We ran rev-vdW-DF2//r2SCAN+rVV10 on the reaction H(g) + Cl* → HCl(g) (abstraction by a radical) at a surface Si atom on otherwise H-saturated 3C-SiC(001)-2×1 slab (neighbouring Si capped by H, 1.52 nm² simulation cell) (remark: r2SCAN+rVV10 missed its lab check on barriers) and found that its activation energy from the adsorbed state is 0.25 eV, its apparent activation energy (TS relative to the separated reactants) is 0.18 eV, its ΔE‡_rev (adsorbed products) is 0.56 eV and its overall reaction barrier, maximum energy rise from any state to a subsequent state, including product desorption is 0.25 eV.
We ran r2SCAN ΔSCF on r2SCAN+rVV10 geometries on a C atom (bonded to 3 H and C; one of 6 alike) of intact adsorbed SiH2(NHtBu)2 on hydroxylated monoclinic ZrO2 (-111) facet with 4.5 μ-OH groups per nm² (adsorbed at a surface density of 0.75 × 10¹⁴ per cm²) (remark: not checked against measurements; a bond of the surface opens) and found that its core-level C 1s binding-energy shift (relative to C bonded to 3 H and C in gaseous SiH2(NHtBu)2) is -0.83 eV, its initial-state part of the C 1s shift (relative to C bonded to 3 H and C in gaseous SiH2(NHtBu)2) is 0.17 eV and its final-state (screening) part of the C 1s shift (relative to C bonded to 3 H and C in gaseous SiH2(NHtBu)2) is -1.00 eV.